Calculated properties

When C30H32Cl2Cu2N6O2S2 in C2/m is calculated with r2SCAN+rVV10, the shear modulus is 8.5 GPa, the Young's modulus is 22.0 GPa, the Poisson ratio is 0.30, the density is 1.75 g/cm³, the hydrostatic bulk modulus is 13.3 GPa and the universal anisotropy index is 3.6.

When Al2Se5Sn2 in C2/m is calculated with r2SCAN+rVV10, the shear modulus is 10.4 GPa, the Young's modulus is 28.0 GPa, the Poisson ratio is 0.34, the density is 4.35 g/cm³, the hydrostatic bulk modulus is 27.9 GPa and the universal anisotropy index is 1.9.

When Ba4Ca3Sr2 in C2/m is calculated with r²SCAN, the shear modulus is 6.1 GPa, the Young's modulus is 15.4 GPa, the Poisson ratio is 0.26, the density is 2.78 g/cm³, the hydrostatic bulk modulus is 10.4 GPa and the universal anisotropy index is 5.1.

We ran r²SCAN on Au2In in I4/mmm and found that its shear modulus is 10.8 GPa, its Young's modulus is 31.1 GPa, its Poisson ratio is 0.45, its density is 14.5 g/cm³, its hydrostatic bulk modulus is 88.0 GPa and its universal anisotropy index is 20.

When Ca4CuMg3 in P4/mmm is calculated with r²SCAN, the shear modulus is 13.2 GPa, the Young's modulus is 34.3 GPa, the Poisson ratio is 0.30, the density is 2.14 g/cm³, the hydrostatic bulk modulus is 28.7 GPa and the universal anisotropy index is 3.1.

We ran r²SCAN on Al12Nb in Im-3 and found that its shear modulus is 27.2 GPa, its Young's modulus is 73.6 GPa, its Poisson ratio is 0.35, its density is 3.12 g/cm³, its hydrostatic bulk modulus is 82.3 GPa and its universal anisotropy index is 0.28.

When BiIn2Y in P4/mmm is calculated with r2SCAN+rVV10, the shear modulus is 17.4 GPa, the Young's modulus is 47.5 GPa, the Poisson ratio is 0.37, the density is 8.34 g/cm³, the hydrostatic bulk modulus is 59.1 GPa and the universal anisotropy index is 0.76.

When GaIn4Mg3 in I4/mmm is calculated with r²SCAN, the shear modulus is 12.6 GPa, the Young's modulus is 34.6 GPa, the Poisson ratio is 0.38, the density is 5.54 g/cm³, the hydrostatic bulk modulus is 46.9 GPa and the universal anisotropy index is 0.38.

When C3Hf2Ti in P-3m1 is calculated with r²SCAN, the shear modulus is 189 GPa, the Young's modulus is 453 GPa, the Poisson ratio is 0.20, the density is 10.4 g/cm³, the hydrostatic bulk modulus is 247 GPa and the universal anisotropy index is 0.00.

We ran r²SCAN on C2TiV2 in R-3m and found that its shear modulus is 139 GPa, its Young's modulus is 349 GPa, its Poisson ratio is 0.25, its density is 5.46 g/cm³, its hydrostatic bulk modulus is 237 GPa and its universal anisotropy index is 0.48.

When Ta2O5 in C2/m is calculated with r²SCAN, the shear modulus is 63.6 GPa, the Young's modulus is 174 GPa, the Poisson ratio is 0.37, the density is 7.59 g/cm³, the hydrostatic bulk modulus is 214 GPa and the universal anisotropy index is 2.5. Experiment gives Ta2O5 (phase not stated) a shear modulus of 58 GPa (effective C44 of textured sputtered film, surface acoustic waves), a Young's modulus of 117 GPa (solid (dense) thin film) and a Poisson's ratio of 0.29 (film). Experiment gives Ta2O5 (rhombic) a density of 8.2 g/cm³.

When Sc7GeS5 in Cmcm is calculated with r²SCAN, the shear modulus is 54.6 GPa, the Young's modulus is 139 GPa, the Poisson ratio is 0.27, the density is 3.77 g/cm³, the hydrostatic bulk modulus is 99.9 GPa and the universal anisotropy index is 0.30.

When CoNi3 in R-3m is calculated with r²SCAN, the shear modulus is 108 GPa, the Young's modulus is 280 GPa, the Poisson ratio is 0.29, the density is 9.25 g/cm³, the hydrostatic bulk modulus is 223 GPa and the universal anisotropy index is 1.1.

We ran r²SCAN on CaCu2Zn2 in I4/mmm and found that its shear modulus is 21.7 GPa, its Young's modulus is 59.3 GPa, its Poisson ratio is 0.37, its density is 5.74 g/cm³, its hydrostatic bulk modulus is 73.1 GPa and its universal anisotropy index is 0.92.

When H9ReSr in P63/mmc is calculated with r²SCAN, the shear modulus is 20.7 GPa, the Young's modulus is 52.9 GPa, the Poisson ratio is 0.27, the density is 4.70 g/cm³, the hydrostatic bulk modulus is 38.5 GPa and the universal anisotropy index is 0.23.

We ran r²SCAN on Ge2O8Sr3Zn in P-3m1 and found that its shear modulus is 42.6 GPa, its Young's modulus is 112 GPa, its Poisson ratio is 0.32, its density is 5.25 g/cm³, its hydrostatic bulk modulus is 101 GPa and its universal anisotropy index is 1.0.

When Ag12Ca in I4/mmm is calculated with r²SCAN, the shear modulus is 23.4 GPa, the Young's modulus is 64.4 GPa, the Poisson ratio is 0.38, the density is 8.96 g/cm³, the hydrostatic bulk modulus is 87.2 GPa and the universal anisotropy index is 0.64.

We ran r²SCAN on PdScSn in P-62c and found that its shear modulus is 55.3 GPa, its Young's modulus is 143 GPa, its Poisson ratio is 0.29, its density is 7.70 g/cm³, its hydrostatic bulk modulus is 112 GPa and its universal anisotropy index is 0.28.

We ran r²SCAN on NbNi5 in Cmmm and found that its shear modulus is 93.5 GPa, its Young's modulus is 246 GPa, its Poisson ratio is 0.32, its density is 9.29 g/cm³, its hydrostatic bulk modulus is 226 GPa and its universal anisotropy index is 0.56.

When ClDyS in P21/c is calculated with r²SCAN, the shear modulus is 26.8 GPa, the Young's modulus is 70.0 GPa, the Poisson ratio is 0.31, the density is 5.19 g/cm³, the hydrostatic bulk modulus is 58.5 GPa and the universal anisotropy index is 0.78.

When Cu2Ge in P4/nmm is calculated with r²SCAN, the shear modulus is 27.7 GPa, the Young's modulus is 77.2 GPa, the Poisson ratio is 0.39, the density is 8.15 g/cm³, the hydrostatic bulk modulus is 121 GPa and the universal anisotropy index is 1.7.

When CdCu2S3SiTe in Cm is calculated with r²SCAN, the shear modulus is 27.9 GPa, the Young's modulus is 74.1 GPa, the Poisson ratio is 0.33, the density is 4.83 g/cm³, the hydrostatic bulk modulus is 71.3 GPa and the universal anisotropy index is 0.90.

We ran r²SCAN on LaRh4Ir2 in I4/mmm and found that its shear modulus is 78.0 GPa, its Young's modulus is 209 GPa, its Poisson ratio is 0.34, its density is 13.6 g/cm³, its hydrostatic bulk modulus is 222 GPa and its universal anisotropy index is 0.72.

We ran r²SCAN on Al2Ir3Mn in P-3m1 and found that its shear modulus is 130 GPa, its Young's modulus is 331 GPa, its Poisson ratio is 0.27, its density is 13.9 g/cm³, its hydrostatic bulk modulus is 241 GPa and its universal anisotropy index is 0.17.